crystal & symmetry & system & functional & remark & result & lab value \\
\hline
Mn$_{2}$HfMoO$_{8}$ & Cmmm & - & MACE-MPA-0 (machine-learned potential) & - & minimum optical phonon frequency ω$_{min}$ at the Γ point (imaginary modes negative) 48.16 cm^-1 & - \\
LaCo$_{12}$B$_{6}$ & R-3m & - & SevenNet-0 (machine-learned potential) & - & elastic stiffness coefficient c$_{44}$ 79.36 GPa; polycrystalline Poisson's ratio ν (Hill average) 0.325; longitudinal sound speed in the polycrystalline material 6.222 km/s; polycrystalline transverse sound velocity 3.168 km/s; θ$_{D}$^el 488.3 K & - \\
Mn$_{3}$Si & Fm-3m & +1% (001) biaxial strain, out-of-plane dimension fixed & MACE-MPA-0 (machine-learned potential) & - & energy relative to the unstrained structure 2.258 meV/atom; average in-plane normal stress (+ tensile, − compressive) 3.216 GPa & - \\
ScAgHfS4 & Imma & -3% uniaxial strain along [010] & HSE06 & - & calculated smallest direct gap 1.690 eV; energy relative to the unstrained structure 4.330 meV/atom; uniaxial tensile stress (negative in compression) -2.056 GPa & - \\
TaNb$_{5}$P$_{6}$ & R3 & - & PET-OMat-S (machine-learned potential) & - & minimum optical phonon frequency ω$_{min}$ at the Γ point (imaginary modes negative) -83.07 cm^-1 & - \\
TaNb$_{6}$MoC$_{4}$ & P3m1 & - & PET-OMAD-S (machine-learned potential) & - & Hill shear modulus 70.54 GPa; Hill Young's modulus E$_{H}$ 189.6 GPa; elastic stiffness coefficient c$_{11}$ 370.5 GPa; elastic stiffness coefficient c$_{12}$ 109.3 GPa; elastic stiffness coefficient c$_{13}$ 127.6 GPa; elastic stiffness coefficient c$_{33}$ 347.4 GPa & - \\
K$_{2}$CaH$_{4}$ & I4/mmm & - & LDA & - & average volume per atom 18.0 Å³ per atom & - \\
ZrTa$_{3}$ & Fm-3m & - & BEEF-vdW & - & average volume per atom 19.3 Å³ per atom & - \\
Ir$_{8}$Ni & I4/mmm & (110)-plane biaxial strain: +1% & PBEsol & - & reflectance at 589 nm 76.80 %; index of refraction n for 589 nm light 2.756; optical constant k at λ = 589 nm 5.780; index of refraction n for 193 nm light 0.941; optical constant k at λ = 193 nm 1.961 & - \\
In$_{3}$Ga$_{4}$PAs$_{6}$ & R3m & - & HSE06 & doubtful: it includes the strain energy of another functional's geometry & E$_{f}$ -0.39 eV/atom & - \\
Ba$_{3}$La$_{6}$CoCu$_{2}$ & P-31m & - & mBEEF & - & DOS near E$_{F}$ (about ±0.4 eV) 1.571 states/eV per atom & - \\
Fe$_{3}$Co$_{3}$Pt$_{2}$ & Pmm2 & - & r2SCAN & - & DOS near E$_{F}$ (about ±0.2 eV) 0.788 states/eV per atom; spin polarization P close to the Fermi level -68.74 %; highest spin moment of any atom 2.939 μB & - \\
RbY2TlSe4 & P-6m2 & +2% biaxial strain in the (11-20) plane, other dimensions held & LAK & - & directionally averaged hole effective mass (harmonic mean) 0.760 m0 & - \\
Pt5Ag & Cmmm & - & r2SCAN & - & reflectance at 589 nm 74.93 %; index of refraction n for 589 nm light 2.013; optical constant k at λ = 589 nm 4.800; index of refraction n for 193 nm light 1.453; optical constant k at λ = 193 nm 1.362 & - \\
SbAlO3 & R3m & - & vdW-DF3-opt2 & doubtful & directionally averaged hole effective mass (harmonic mean) 1.323 m0 & - \\
InS & P63/mmc & - & rev-vdW-DF2 & - & calculated density 4.559 g/cm³; mean nearest-neighbour distance 2.543 Å; a-axis length 3.893 Å; length of lattice vector c 16.31 Å; ⟨d⟩ from the In site to its 4 NNs 2.609 Å & InS (orthorhombic, Pnnm): density = 5.2 g/cm³ (298 K) \\
SbRuO3 & Pm-3m & - & MACE-MPA-0 (machine-learned potential) & - & K$_{0}$ 200 GPa & - \\
GaAl$_{2}$B$_{2}$Sb$_{5}$ & R3m & R3m-ordered, unlike-pair fraction 10% & r2SCAN & - & average volume per atom 24.8 Å³ per atom & - \\
Mo10B4AsP & I422 & +1% uniaxial strain along [100] & PBEsol & - & DOS near E$_{F}$ (about ±0.4 eV) 0.668 states/eV per atom; energy relative to the unstrained structure 1.280 meV/atom; uniaxial tensile stress (negative in compression) 3.157 GPa & - \\
Sc4AgNi2Li & R-3m & - & BEEF-vdW & - & average volume per atom 17.9 Å³ per atom & - \\
SrCaMgH$_{6}$ & P3m1 & - & N12 & - & average volume per atom 10.8 Å³ per atom & - \\
Sc$_{6}$AlSn & P4/mmm & shear strain of +4.5% between the [001] and [100] directions & r2SCAN & - & DOS near E$_{F}$ (about ±0.2 eV) 1.685 states/eV per atom; energy relative to the unstrained structure 7.520 meV/atom; shearing stress 2.324 GPa & - \\
MoCo$_{2}$Al & Fm-3m & - & LDA & - & calculated band-gap energy 0.00 eV & - \\
LiTaO2 & P3m1 & P3m1 order with 25% unlike pairs & PBEsol & - & DOS near E$_{F}$ (about ±0.4 eV) 0.283 states/eV per atom; energy relative to the P63/mmc ordering 572.0 meV/atom & - \\
BeTiIrGa & F-43m & - & LDA & - & directionally averaged hole effective mass (harmonic mean) 0.547 m0 & - \\
U2Mo & I4/mmm & - & r2SCAN & - & E$_{f}$ 0.10 eV/atom & - \\
ScNi$_{4}$Zn & F-43m & - & HSE06 & - & calculated band-gap energy 0.00 eV & - \\
Nb$_{2}$WSi$_{3}$C$_{6}$ & P3m1 & shear strain of +6.75% between the [11-20] and [0001] directions & SCAN & doubtful: the average over energy may be far from the value at the Fermi level itself, and can even change the other way & DOS near E$_{F}$ (about ±0.4 eV) 0.351 states/eV per atom & - \\
SiC & P3m1 & (11-20)-plane biaxial strain: +1% & revTPSS & - & electron band mass 0.34 m0 & unstrained SiC (phase not stated): electron mass = 0.6 m_e \\
UPtP$_{2}$ & P4/nmm & - & r2SCAN & doubtful & average volume per atom 17.4 Å³ per atom & - \\
Ta$_{4}$Cr$_{3}$ & I4/mmm & - & PET-OMat-S (machine-learned potential) & without LO-TO splitting & highest optical phonon frequency at Γ 274 cm^-1 & - \\
C$_{7}$H$_{3}$IN$_{4}$ & P2$_{1}$ & under 1.5 GPa & BEEF-vdW & - & directionally averaged hole effective mass (harmonic mean) 1.790 m0 & - \\